Simulation summary

1. GaInNAs (Pmn21), -3% biaxial strain in the (001) plane, other dimensions held: r²SCAN lowest optical phonon frequency at Γ (imaginary shown as negative) 68.90 cm-1
2. LiNaTe (P4/nmm): GGA-PBEsol lowest optical phonon frequency at Γ (imaginary shown as negative) 69.44 cm-1, average ε∞ 5.308, directionally averaged long-wavelength refractive index 2.304, refractive index difference ne − no -0.055